DFT results

1. 3C-silicon carbide in F4̄3m, Co(Si), uncharged, spin magnetic moment 1 μ_B: r2SCAN (remark: rough, as its spin state depends on the k-points; rough, as a distortion around the defect is nearly unstable) force constant k of the Co–C stretch (3 nearest C atoms) 8.5 eV/Å², k_stretch(Co–C) for the 4th nearest C 7.9 eV/Å²